DFT results

[revPBE] SiO2 (P6322), +1.2% biaxial strain in the (0001) plane (remark: doubtful): orientationally averaged effective hole mass (harmonic average) = 1.600 m0
[DFT-PBEsol] GeSc2TiO6 (R3), +2% biaxial strain in the (0001) plane, other dimensions held (remark: doubtful): orientationally averaged effective hole mass (harmonic average) = 7.081 m0
[DFT-PBEsol] ScGa2AlO6 (R3): orientationally averaged effective hole mass (harmonic average) = 2.241 m0
[DFT-PBEsol] ordered Si0.5Ge2.5N4 (Pm) (remark: doubtful): orientationally averaged effective hole mass (harmonic average) = 6.748 m0